CrTiHfN3 in P3m1 was studied in OFR2 (remark: not the ground state; doubtful: it includes the strain energy of another functional's geometry), where its heat of formation equals -1.54 eV/atom.
Within PET-OMat-S (machine-learned potential), RhCo4Al5 in P4/mmm is found to have a heat of formation of -0.69 eV/atom.